- PdPtCo₂Si₂ (P4̄m2, #115), Zn_Pd center, on 1 of 4 sublattice sites: GGA-PBE density of states within about 0.4 eV of the Fermi energy 0.427 states/eV per atom
- Sn₃CuO₄ (P4mm, #99), Al_Sn center (site 1 of 3), on 1 of 12 sublattice sites: rev-vdW-DF2 density of states within about 0.4 eV of the Fermi energy 0.116 states/eV per atom
- fluorite-type CoSi₂, neutral V_Si center, supercell of 48 atoms: DFT-LDA (remark: doubtful) density of states within about 0.4 eV of the Fermi energy 0.417 states/eV per atom
- Co₂Ta (Fd3̄m, #227), Au_Co center, on 1 of 16 sublattice sites: GGA-PBEsol density of states within about 0.4 eV of the Fermi energy 1.362 states/eV per atom, spin polarization near EF -7.46 %, largest atomic spin magnetic moment 0.236 μB
- ordered Ga₀.₅In₀.₅As₀.₅Sb₀.₅ (R3m, #160), Se_As center, on 1 of 7 sublattice sites: GGA-PBE density of states within about 0.4 eV of the Fermi energy 0.157 states/eV per atom
- Ti2TaMoSi4 (Pmm2): SCAN density of states within about 0.4 eV of the Fermi energy 0.453 states/eV per atom
- MoReO₆ (P4mm, #99): RPBE density of states within about 0.4 eV of the Fermi energy 0.163 states/eV per atom
- AlNbTiC (P3̄m1, #164), neutral Cᵢ center, supercell of 32 atoms: GGA-PBEsol density of states within about 0.4 eV of the Fermi energy 0.387 states/eV per atom
- ordered Hf₀.₅Ti₀.₅Se₂ (P3̄m1, #164), Sb_Ti center, on 1 of 4 sublattice sites: PBE+D3(BJ) density of states within about 0.4 eV of the Fermi energy 0.236 states/eV per atom
- NiW (P4/mmm, #123): rev-vdW-DF2 density of states within about 0.4 eV of the Fermi energy 0.877 states/eV per atom
- ω-WB₂, neutral V_W center, supercell of 48 atoms: r2SCAN meta-GGA density of states within about 0.4 eV of the Fermi energy 0.254 states/eV per atom
- AlTi₂N MAX phase: GGA-PBEsol density of states within about 0.4 eV of the Fermi energy 0.441 states/eV per atom
- NbYB₄ (Pmmm, #47): GGA-PBE density of states within about 0.4 eV of the Fermi energy 0.147 states/eV per atom
- Heusler FeCo₂Si: DFT-LDA (remark: doubtful) density of states within about 0.4 eV of the Fermi energy 0.666 states/eV per atom, spin polarization near EF -42.46 %
- Ge₄Si₃C₃ (Cm, #8), Al_Ge center (site 3 of 4), on 1 of 12 sublattice sites: GGA-PBEsol density of states within about 0.4 eV of the Fermi energy 0.205 states/eV per atom
- ordered Sn₀.₅Ge₀.₅ (P2₁/m, #11), neutral Snᵢ center, supercell of 24 atoms: PBE+D3 density of states within about 0.4 eV of the Fermi energy 0.252 states/eV per atom
- Si7C2Ge5 (R3m): revTPSS (remark: doubtful) density of states within about 0.4 eV of the Fermi energy 0.101 states/eV per atom
- HfSiTe (P4/nmm, #129), Br_Te center, on 1 of 8 sublattice sites: r²SCAN+D3(BJ) density of states within about 0.4 eV of the Fermi energy 0.219 states/eV per atom
- Ti₃HfC₃N (R3m, #160), Nb_Ti center (site 2 of 3), on 1 of 12 sublattice sites: GGA-PBEsol density of states within about 0.4 eV of the Fermi energy 0.216 states/eV per atom
- MoTe₂ (P2₁/m, #11), neutral V_Te center (site 1 of 4), supercell of 24 atoms: r²SCAN+D3(BJ) density of states within about 0.4 eV of the Fermi energy 0.370 states/eV per atom
- Sn₂CuAu (P6̄m2, #187), Bi_Sn center (next to 6 Au), on 1 of 16 sublattice sites: PBE+D3(BJ) density of states within about 0.4 eV of the Fermi energy 0.330 states/eV per atom
- ordered Zr₃Co₂Ge₀.₅Si₂.₅ (Cm, #8): GGA-PBE density of states within about 0.4 eV of the Fermi energy 0.753 states/eV per atom
- CrMo₂N₃ (R32, #155): GGA-PBEsol density of states within about 0.4 eV of the Fermi energy 0.627 states/eV per atom
- MoW₂NbSe₈ (Pmm2, #25), Sb_W center (site 2 of 2), on 1 of 4 sublattice sites: GFN1-xTB (tight binding) density of states within about 0.4 eV of the Fermi energy 0.443 states/eV per atom
- In₂Pt (Fm3̄m, #225), Mg_In center, dopant: Mg, 12.5%: GGA-PBEsol (remark: doubtful: the k-mesh, or the interpolation on it, may be too coarse) density of states within about 0.4 eV of the Fermi energy 0.354 states/eV per atom
- ordered Mo₀.₅W₀.₅O₂ (Pc, #7): r2SCAN meta-GGA density of states within about 0.4 eV of the Fermi energy 0.204 states/eV per atom
- rock-salt HfC (Fm-3m), W substituting for Hf, 1 in 16: r2SCAN meta-GGA density of states within about 0.4 eV of the Fermi energy 0.162 states/eV per atom
- YPdAl (P31m), Li substituting for Pd (9-fold site), 1 in 9: GGA-PBEsol density of states within about 0.4 eV of the Fermi energy 0.679 states/eV per atom
- hexagonal ReB₂ (P6₃/mmc, #194), Mo_Re center, dopant: Mo, 25%: r2SCAN meta-GGA density of states within about 0.4 eV of the Fermi energy 0.257 states/eV per atom
- ZrTiHfSe₄Te₂ (Cm, #8): rev-vdW-DF2 density of states within about 0.4 eV of the Fermi energy 0.286 states/eV per atom, enthalpy of mixing ΔH_mix from the C2/m end members Hf₂ZrSe₄Te₂ and Ti₂ZrSe₄Te₂ 4.261 meV per atom
- MoW₆Ta (R3̄m, #166), neutral Mo_W center (next to 3 Mo, 1 Ta and 4 W), supercell of 32 atoms: SCAN density of states within about 0.4 eV of the Fermi energy 0.364 states/eV per atom
- HfCo2 (Fd-3m), neutral Hf vacancy, 24-atom cell: PBE+rVV10L density of states within about 0.4 eV of the Fermi energy 1.260 states/eV per atom, spin polarization near EF -26.95 %, total magnetization of the cell 9.614 μB, largest atomic spin magnetic moment 0.939 μB